Calculated properties

α-cristobalite SiO2(101) with 4.9 single silanols per nm², band of the symmetric C-H stretch of CH2 bonded to C and O (one mode per cell) at the reacting site after the step O-H* + SiMe3(OEt) → O-SiMe2(OEt)* + CH4, 1.6 nm² cell by rev-vdW-DF2 (remark: not checked against measurements; the product may have lower forms) → I_IR per cell (E ⊥ surface) 29 km/mol